Simulation summary

lanthanum-doped Hf0.5Zr0.5O2 in the polar Pca2_1 phase, La on 6.25% of cation sites with compensating V_O on 1.56% of O sites, (001) film at 0% biaxial strain, one quasi-random Hf15Zr15La2O63 cell by r2SCAN+rVV10 → Born effective charge Z* of La (average) 4.30 e, Born effective charge Z* of Hf (average) 5.23 e, Born effective charge Z* of Zr (average) 5.29 e, Born effective charge Z* of O (average) -2.64 e
polar orthorhombic (Pca21) ZrO2 with La on 6.25% of the cation sites and compensating vacancies on 1.56% of the O sites, (001) film at -1% biaxial strain, one quasi-random Zr30La2O63 cell by r2SCAN+rVV10 → Born effective charge Z* of La (average) 4.33 e, Born effective charge Z* of Zr (average) 5.35 e, Born effective charge Z* of O (average) -2.69 e
lanthanum-doped HfO2 in the polar Pca2_1 phase, La on 12.5% of cation sites with compensating V_O on 3.12% of O sites, (001) film at -2% biaxial strain, one quasi-random Hf28La4O62 cell by r2SCAN+rVV10 (remark: the polar phase is strongly distorted) → Born effective charge Z* of La (average) 4.27 e, Born effective charge Z* of Hf (average) 5.17 e, Born effective charge Z* of O (average) -2.61 e
polar o-phase Hf0.5Zr0.5O2 (Pca2_1) doped with La on 6.25% of cation sites, with 1.56% of the O sites vacant for charge compensation and a further 3.12% vacant uncompensated, stress-free, one quasi-random Hf15Zr15La2O61 cell by r2SCAN+rVV10 → Born effective charge Z* of La (average) 3.98 e, Born effective charge Z* of Hf (average) 5.32 e, Born effective charge Z* of Zr (average) 5.07 e, Born effective charge Z* of O (average) -2.69 e